compound & symmetry & case & theory & remark & result \\
\hline
orthorhombic titanium disilicide (TiSi2) & Fddd & interstitial B (B_i) diffusion, axes labelled so that c > b > a & r²SCAN & not checked against measurements; by separate channels that join only at a higher energy & migration energy Em within the (001) plane excluding ZPE 1.70 eV; (001) in-plane migration barrier with zero-point correction 1.67 eV \\
tetragonal AlN2Ti & I41/amd & interstitial H (H_i) diffusion & r2SCAN+rVV10 on rescaled r2SCAN geometries & not checked against measurements; by separate channels that join only at a higher energy & migration energy Em within the (001) plane excluding ZPE 0.34 eV; activation energy for migration in the (001) plane including r2SCAN zero-point energy 0.25 eV \\
trigonal ditungsten carbide (W2C) & P-31m & interstitial H (H_i) diffusion & r²SCAN & not checked against measurements; reaching this path from the most stable site may cost more & migration energy Em within the (001) plane excluding ZPE 0.33 eV; (001) in-plane migration barrier with zero-point correction 0.43 eV \\
TiAl & P4/mmm & H migration by the interstitial mechanism & RPBE on rescaled r2SCAN geometries & not checked against measurements; run without spin, though r2SCAN would give the crystal moments & migration energy Em within the (001) plane excluding ZPE 0.46 eV; activation energy for migration in the (001) plane including r2SCAN zero-point energy 0.50 eV \\